Formula  Space group  Theory  Magnetic anisotropy constant [MJ/m³]  Magnetic anisotropy energy [meV per magnetic atom]
orthorhombic LMP (LiMnPO4)  Pnma  r2SCAN + SOC  0.055  0.026